Computed values

Crystal; Space group; Theory; States at Fermi level with spin-orbit coupling [per eV per atom]
Au2 Nb1 Pd1; P4/mmm, #123; r2SCAN; 0.48